According to dielectric-dependent PBE0, the a-Hf0.9Pr0.1O1.95/GaN heterojunction (remark: a learned potential made the glass; 4f levels left out) has a computed insulator gap of 5.988 eV.
At the dielectric-dependent PBE0 level, the a-Al0.8Er0.2O1.09N0.27/Si3Ge heterojunction (remark: a learned potential made the glass; this method failed its lab check; 4f levels left out) shows a computed insulator gap of 5.680 eV.
According to dielectric-dependent PBE0, the a-Mg0.9Zr0.1O1.1/4H-SiC heterojunction (remark: a learned potential made the glass) has a computed insulator gap of 5.736 eV.
According to dielectric-dependent PBE0, amorphous Tm0.8Si0.2O1.37N0.15 on 4H-SiC (remark: a learned potential made the glass; 4f levels left out) has a computed insulator gap of 5.124 eV.
According to dielectric-dependent PBE0, the a-La0.8Ba0.2O1.4/SiGe heterojunction (remark: a learned potential made the glass; this method failed its lab check) has a computed insulator gap of 4.751 eV.
At the dielectric-dependent PBE0 level, the a-Al0.6Si0.4O0.68N0.68/4H-SiC heterojunction (remark: a learned potential made the glass) shows a computed insulator gap of 5.521 eV.
At the dielectric-dependent PBE0 level, the a-Sc0.7Hf0.3O1.65/GaN heterojunction (remark: a learned potential made the glass) shows a computed insulator gap of 5.965 eV.
According to dielectric-dependent PBE0, amorphous Pr0.8Zr0.2O1.6 on 4H-SiC (remark: a learned potential made the glass; 4f levels left out) has a computed insulator gap of 5.172 eV.
At the dielectric-dependent PBE0 level, the a-Si0.6Sc0.4O1.8/Si heterojunction (remark: a learned potential made the glass; this method failed its lab check) shows a computed insulator gap of 7.853 eV.
According to dielectric-dependent PBE0, the a-Si0.7Ta0.3O2.15/AlGaAs2 heterojunction (remark: a learned potential made the glass; this method failed its lab check) has a computed insulator gap of 8.035 eV.
At the dielectric-dependent PBE0 level, the a-La0.9Al0.1O1.5/3C-SiC heterojunction (remark: a learned potential made the glass; this method failed its lab check) shows a computed insulator gap of 5.279 eV.
According to dielectric-dependent PBE0, the a-Nb0.6Hf0.4O1.4N0.6/GaN heterojunction (remark: a learned potential made the glass) has a computed insulator gap of 3.409 eV.